Computed values

- β-silicon nitride, defect pair of a vacant silicon site and a germanium-on-silicon substitution, charge -2, on the N site with 3 Si at 1.73 Å, atom: N with 2 Si at 1.62 to 1.63 Å, 1.9 Å from the defect: PBEsol ΔSCF on r²SCAN geometries (remark: such values missed their lab check) nitrogen 1s core-electron binding energy minus its value at the same site in the defect-free lattice -3.40 eV, ΔE$_{B}$(N 1s) relative to the perfect-crystal N site average -3.30 eV
- bare Al(111), N atom (bonded to 2 H and C, and to Al of the surface) of intact adsorbed aniline, coverage 0.91 per nm²: RPBE ΔSCF on r²SCAN+rVV10 geometries (remark: not checked against measurements) core-level N 1s binding-energy shift (relative to N bonded to 2 H and C in gaseous aniline, after adding the adsorbate-free surface's work function) -0.47 eV